First-principles data

compound  symmetry  case  method  remark  result
4H-SiC  -  point defect Na_i, 4H polytype, +1 charge state, defect concentration 1×10²⁰ cm⁻³, free-carrier scattering neglected  HSE06 (partly with r2SCAN force constants) + T-matrix and Boltzmann transport  the same calculation in r2SCAN missed its lab check on dopants that give free carriers; the defect's scattering is probably a little low; from a small supercell, whose images affect the defect strongly  lattice thermal conductivity perpendicular to the c axis at room temperature 331 W/mK; phonon thermal conductivity parallel to the c-axis at room temperature 283 W/mK
Ga1 In1 O4 Zn1  R3m, #160  point defect Cr_Ga, ordered structure, charge state +1, 2 unpaired electrons, phonon-carrier scattering neglected, defect concentration 1×10²⁰ cm⁻³, directionally averaged  HSE06 (partly with r2SCAN force constants) + T-matrix and Boltzmann transport  the same calculation in r2SCAN missed its lab check on dopants that give free carriers; the defect's scattering is probably a little low; leaves out scattering by the defect's spin or reorientation; the real, disordered material conducts heat much less well  300 K lattice thermal conductivity with phonon MFPs boundary-limited to 20 nm 5.61 W/mK; 300 K lattice thermal conductivity with phonon MFPs boundary-limited to 100 nm 10.2 W/mK; 300 K lattice thermal conductivity with phonon MFPs boundary-limited to 1000 nm 17.4 W/mK